- zinc blende beryllium sulphide, (001) plane strained biaxially by +3%: DFT (LDA) computed E_g (direct) 5.078 eV
- orthorhombic InAl3P2As2 (Amm2), +3.6% uniaxial deformation along [100]: PBE0 computed E_g (direct) 2.780 eV
- TaAlSeCl4 (C2): DFT-HSE06 computed E_g (direct) 1.646 eV
- chalcopyrite beryllium silicon nitride, (110) plane strained biaxially by +2%: r²SCANh computed E_g (direct) 4.912 eV
- CuSc3As2Te2 (P-4m2): r²SCANh computed E_g (direct) 1.658 eV
- tetragonal Al2BP3 (I-4m2): DFT-HSE06 computed E_g (direct) 1.838 eV
- SrSiTeO6 (P-6c2), on the lattice of BaSiTeO6: DFT-HSE06 computed E_g (direct) 5.206 eV
- In3Ga3Sb2P4 (Cm), +0.8% biaxial strain in the (001) plane: DFT-HSE06 computed E_g (direct) 0.719 eV
- monoclinic GaAl3PAs3 (Cm): DFT-HSE06 computed E_g (direct) 2.379 eV
- trigonal RaPbSO6 (P312): DFT-HSE06 computed E_g (direct) 3.052 eV
- tetragonal copper scandium gallium selenide (Cu2ScGaSe4) (I-42m): N12 computed E_g (direct) 1.010 eV
- tetragonal CsRbH2Br4 (I422): LAK computed E_g (direct) 5.042 eV
- rhombohedral strontium scandium hafnium oxide (SrSc2HfO6) (R-3): GW (G₀W₀@PBEsol) computed E_g (direct) 6.186 eV
- Mg3Zn4S5Se2 (R3m): r²SCAN0+SOC computed E_g (direct) 3.889 eV
- tetragonal Ti3Pt3Ge2C (I-4m2): DFT-PBEsol computed E_g (direct) 0.730 eV
- monoclinic indium zirconium fluoride (In2ZrF6) (C2/m), -2% uniaxial deformation along [100]: DFT-PBEsol computed E_g (direct) 3.047 eV